Computed values

When Ge2 O8 Si1 Sn1 in Immm is calculated with HSE06+D3(BJ)-ATM (remark: doubtful: it includes the strain energy of another functional's geometry), the E_mix (ref. SnGeO4 and SiGeO4, both Cmmm) is 40.38 meV atom⁻¹.